Q: What does r2SCAN+rVV10 give for the reaction O-H* + WCl5 → O-WCl4* + HCl at a full inhibitor layer of acetic acid (bound by AcOH + OH* → C2H3O2* + H2O; 3.4 per nm²), less one molecule per cell, on amorphous SiO2 with 4.1 OH per nm² (1.45 nm² cell) (remark: an unconfirmed saddle; one patch of a glass that a learned potential made; the slab has a lower form)?
A: The H–Cl distance between the reacting atoms in the transition state is 1.44 Å, the W–O distance between the reacting atoms in the transition state is 2.03 Å, the O–H distance between the reacting atoms in the transition state is 1.40 Å and the W–Cl distance between the reacting atoms in the transition state is 2.67 Å.